First-principles data

At the r2SCAN level, a (110)-oriented surface of ZnAg4Sc5 (P4/mmm, #123) (outermost layer ZnAg4Sc5, subsurface ZnAg4Sc5) shows a tensile surface stress averaged over directions of 1.1 N/m.
At the r2SCAN level, the (010) surface of clinopyroxene MgGeO3 (C2/c) (ending in 2 O over Mg) shows a tensile surface stress averaged over directions of 0.9 N/m.
According to r2SCAN+rVV10, a (010)-oriented surface of SnSiS3 (P21/c, #14) (outermost layer Sn, subsurface S and S) has a tensile surface stress averaged over directions of 0.2 N/m.
At the r2SCAN level, a (100)-oriented surface of GaMg8 (I4/mmm, #139) (outermost layer half a layer of Mg2Ga, subsurface 2 Mg) shows a tensile surface stress averaged over directions of 0.7 N/m.
According to r2SCAN, a (001)-oriented surface of ZnY2O4 (C2/m, #12) (outermost layer O, subsurface Y) has a tensile surface stress averaged over directions of 1.0 N/m.
According to r2SCAN, a (110)-oriented surface of europium(II) fluoride (EuF2) (Fm-3m, #225) (outermost layer EuF2, subsurface EuF2) has a tensile surface stress averaged over directions of 0.5 N/m.
At the r2SCAN level, a (001)-oriented surface of ytterbium rhodium silicide (YbRh2Si2) (I4/mmm, #139) (outermost layer half a layer of Yb, subsurface Si) shows a tensile surface stress averaged over directions of 0.0 N/m.
At the r2SCAN level, a (10-10)-oriented surface of hexagonal barium vanadium sulfide (P63/mmc, #194) (outermost layer BaS, subsurface 2 S) shows a tensile surface stress averaged over directions of 0.6 N/m.
According to r2SCAN, a (010)-oriented surface of Ti2SrO5 (Cmcm, #63) (outermost layer 2 O, subsurface Sr) has a tensile surface stress averaged over directions of 3.9 N/m.
According to r2SCAN, a (001)-oriented surface of Ca10Si6F (I-42m, #121) (outermost layer half a layer of Si2F, subsurface 2 Ca) has a tensile surface stress averaged over directions of -0.6 N/m.
At the r2SCAN level, a (0001)-oriented surface of CrLaGe3 (P63/mmc, #194) (outermost layer half a layer of Cr, subsurface LaGe3 and Cr) shows a tensile surface stress averaged over directions of -0.3 N/m.
According to r2SCAN, a (103)-oriented surface of Pt5Ni (P4/mmm, #123) (outermost layer Pt5Ni, subsurface Pt5Ni) has a tensile surface stress averaged over directions of 4.2 N/m.
According to r2SCAN, the (20-1) surface of Y2Fe2Si2C (C2/m) (ending in Si over Fe) has a tensile surface stress averaged over directions of 0.3 N/m.
At the r2SCAN level, a (001)-oriented surface of V5SiC2 (I4/mcm, #140) (outermost layer half a layer of Si, subsurface 2 V) shows a tensile surface stress averaged over directions of 1.3 N/m.
At the r2SCAN+rVV10 level, the (001) surface of Pb2HgCrO6 (P-1) (ending in O over PbO) shows a tensile surface stress averaged over directions of 0.2 N/m.
According to r2SCAN, a (01-15)-oriented surface of Fe2TmO4 (R-3m, #166) (outermost layer Fe, subsurface O, O and Tm) has a tensile surface stress averaged over directions of 1.0 N/m.
At the r2SCAN+rVV10 level, a (010)-oriented surface of ZrCu2Te3 (C2/m, #12) (outermost layer ZrCu2Te3, subsurface ZrCu2Te3) shows a tensile surface stress averaged over directions of 0.1 N/m.
According to r2SCAN, a (103)-oriented surface of Cu2CeGe2 (I4/mmm, #139) (outermost layer Cu, subsurface Ge) has a tensile surface stress averaged over directions of 0.6 N/m.
According to r2SCAN, the (100) surface of LaMg4Rh (Pmma) (ending in half a plane of Mg over Mg and LaMgRh) has a tensile surface stress averaged over directions of 0.5 N/m.
At the r2SCAN level, the (001) surface of MgHgO2 (C2/c) (ending in O over MgHg) shows a tensile surface stress averaged over directions of 0.4 N/m.
At the r2SCAN level, a (11-1)-oriented surface of silver lanthanum tungstate (LaAgW2O8) (C2/m, #12) (outermost layer O, subsurface O) shows a tensile surface stress averaged over directions of 1.0 N/m.
According to r2SCAN, a (010)-oriented surface of tungsten(VI) oxide (WO3) (Pbcm, #57) (outermost layer O, subsurface W) has a tensile surface stress averaged over directions of 3.6 N/m.
According to r2SCAN, the (100) surface of K2NaTlO3 (P21/c) (ending in K over Na) has a tensile surface stress averaged over directions of 0.1 N/m.
According to r2SCAN, a (100)-oriented surface of cesium sulfamate (CsNH2SO3) (P21/c, #14) (outermost layer H, subsurface O) has a tensile surface stress averaged over directions of 0.1 N/m.